With TASK, we obtain for a near-interface V_O–H defect in the m-HfO2(001)/a-SiO2 stack (interface 1, 1.5 Å deep in the monoclinic HfO2) (remark: one site in one model; a metastable level in HSE06; the passivant doesn't stay bonded at the defect; the defect moves or rebonds away from this site; its depth differs with its charge; the same calculation in HSE06 missed its lab check) a transition level above valence band of monoclinic HfO2 (+3/+2) of 3.64 eV and a transition level above valence band of monoclinic HfO2 (+2/+1) of 1.62 eV.